Calculated properties

* InAl2P2Sb (Cm): DFT (PBEsol) Hill-averaged shear modulus G_H 33.29 GPa, modulus of elasticity (Hill average) 85.39 GPa, maximum zone-centre vibrational frequency of the computational cell 412.6 cm-1, Poisson's ratio (Voigt–Reuss–Hill average) 0.283, hardness (Vickers, empirical estimate) 5.026 GPa, longitudinal wave speed c_L in a polycrystal 5.267 km s⁻¹